## P4mm PbTiO$_3$(001) ferroelectric capacitor with SrO-terminated SrRuO$_3$(001) top and bottom electrodes in short circuit, 13 cation planes thick, ending in TiO2, cubic perovskite SrRuO3 strained to fit the film, abrupt single-domain model, polarity named as it started
PBEsol on r2SCAN+rVV10 geometries results
remark: the same calculation in HSE06 missed its lab check; the film lost most of its polarization as it relaxed; sensitive to spin; a band edge may be pinned at the Fermi level
electron barrier (interface that the polarization points away from): 0.75 eV
electron barrier (interface that the polarization points toward): 0.28 eV
hole barrier (interface that the polarization points away from): 0.76 eV
hole barrier (interface that the polarization points toward): 1.24 eV

## Ru$_2$Al$_3$ (I4/mmm), V_Ru–O complex, O next to 5 Al
r²SCAN results
vibrational energy ħω of O in the fixed host (lowest of three modes): 38 meV
vibrational energy ħω of O in the fixed host (middle of three modes): 38 meV
vibrational energy ħω of O in the fixed host (highest of three modes): 66 meV

## Ru(0001), with a quarter layer of O in hcp hollows (2×2), O atom (in ClMoO2; bonded to Mo) of the adsorbed product of the step MoO2Cl2 → MoO2Cl* + Cl*, coverage 0.99 per nm²
r2SCAN+rVV10 results
remark: the product may have lower forms
bond length O-Mo: 1.69 Å
height above the adsorbate-free surface's top heavy atom: 2.9 Å

## freestanding (011)-oriented HfO$_2$ thin film 8 cation layers thick, cut from the ferroelectric orthorhombic Pca2_1 phase, polar axis c, with 3 HF taken up on each face per 37 Å² cell
r2SCAN+rVV10 results
remark: not checked against measurements
change from the bulk in the spacing between cation layers 1 and 2 (counted from the polarization's positive face): -6.8 %
change from the bulk in the spacing between cation layers 2 and 3 (counted from the polarization's positive face): 2.5 %
change from the bulk in the spacing between cation layers 3 and 4 (counted from the polarization's positive face): 0.7 %
change from the bulk in the spacing between cation layers 4 and 5 (counted from the polarization's positive face): 1.4 %
change from the bulk in the spacing between cation layers 5 and 6 (counted from the polarization's positive face): -0.1 %
change from the bulk in the spacing between cation layers 6 and 7 (counted from the polarization's positive face): 0.7 %

## cyclo[C(CH2CH3)CH2CH2CHCHCH] adsorbed on Mo(321)
RPBE//rev-vdW-DF2 results
remark: the same calculation in rev-vdW-DF2 missed its lab check on binding energies
harmonic free energy of adsorption at 10 Pa (200 °C): 0.22 eV
harmonic free energy of adsorption at 10 Pa (300 °C): 0.52 eV
harmonic free energy of adsorption at 10 Pa (400 °C): 0.82 eV

## H-Ge(110) surface with each top Ge atom singly terminated, etch step (*Ge)(*GeH)2GeH + H2(g) → (*Ge)(*GeH)GeH2 + *GeH2 (H2 breaking the Ge-Ge chain bond), 1.36 nm² cell
rev-vdW-DF2//r2SCAN+rVV10 results
remark: not checked against measurements
adsorption energy before reaction (negative if bound): -0.04 eV
reaction energy (from the separated reactants to the product): 1.00 eV

## surface reaction between N(CH$_3$)$_2$* and HCOOH* giving HN(CH$_3$)$_2$* and HCOO* on tungsten (110)
rev-vdW-DF2 results
O-H distance in the transition state (breaking bond): 1.08 Å
N-H distance in the transition state (forming bond): 1.63 Å
magnitude of the transition state's imaginary frequency (rigid slab): 319 cm-1
net Bader charge on the adsorbate in the transition state: -1.53 e
zero-point correction to the forward barrier: -0.07 eV

## cleavage of the MoCl(CO)$_2$–CO bond in gas-phase MoCl(CO)$_3$
r2SCAN-D4//ωB97X-D3(BJ) results
remark: not checked against measurements; a ground state's spin is unsure
bond dissociation energy at 0 K: 2.15 eV

## polar orthorhombic (Pca21) HfO2 with Sn on 18.8% of the cation sites, stress-free, one quasi-random Hf26Sn6O64 cell
LDA results
remark: not checked against measurements
lattice constant a: 5.197 Å
lattice constant b: 4.975 Å
lattice constant c: 5.009 Å

## gaseous TiClBr2⁺, singlet, cation of: dibromochlorotitanium
ωB97X-D3(BJ) results
zero-point energy: 0.106 eV

## gaseous HNsBu2, name: di-sec-butylamine
B2GP-PLYP-D3(BJ)//ωB97X-D3(BJ) results
vertical ionization energy: 8.26 eV
adiabatic ionization energy: 7.57 eV

## InGaZnO$_4$ (amorphous, quench rate = 3 K/ps), O atom (bonded to 2 In and 2 Zn; 2.80 Å from the defect) at an O vacancy holding one H (charge +1; as H on metal; the missing O was bonded to 2 In and 1 Zn; nearest metals Zn at 2.1 Å, In at 2.1 Å, In at 2.1 Å, Ga at 3.0 Å and Zn at 3.5 Å)
LAK on r2SCAN geometries results
remark: such values missed their lab check; a learned potential made the glass
quadrupole coupling C_Q of ¹⁷O: -2.36 MHz